Simulation summary

Formula  Space group  Method  Result
La3Sb2Te  Immm  r²SCAN+rVV10, with independent particles  optical constant k of the film at 248 nm 1.89; film n at 248 nm 2.35
La4Co3O9  Pnma  r²SCAN+U with the gap of HSE06, with independent particles  optical constant k of the film at 365 nm 0.00; film n at 365 nm 2.33
Mn4RhS8  C2/m  r²SCAN  absorption length at 30.4 nm (TDDFT) 51.9 nm; absorption length at 58.4 nm (TDDFT) 9.6 nm; TDDFT reflectance at 30.4 nm 0.33 %; TDDFT reflectance at 58.4 nm 22.3 %
ordered Mg0.5Hg0.5Te  R3m  r²SCAN  net spin moment 0.00 μ_B/atom